formula & system & theory & distance between the central B and the leaving O [angstrom] \\
\hline
second intermediate in the aqueous cleavage of the B-O bond of BF2-OSi(OH)3 (a cluster model of borosilicate glass) by water (helped by NH3) & 3 further explicit waters, etchant at 1 mol/L, associative path; at this point: adduct & B3LYP-D4/C-PCM & 1.518 \\